Calculated properties

r2SCAN run on indium phosphide in No. 216, relaxed [100] tensile loading at a fixed hydrostatic pressure of 4 GPa, with the pressurized crystal as the stress and strain reference finished: d(In–P) of the most stretched bond at tensile strain ε = 12.5% = 2.556 Å, d(In–P) of the most stretched bond at tensile strain ε = 15% = 2.569 Å, d(In–P) of the most stretched bond at tensile strain ε = 17.5% = 2.583 Å, d(In–P) of the most stretched bond at tensile strain ε = 20% = 2.599 Å, d(In–P) of the most stretched bond at tensile strain ε = 22.5% = 2.616 Å, d(In–P) of the most stretched bond at tensile strain ε = 25% = 2.634 Å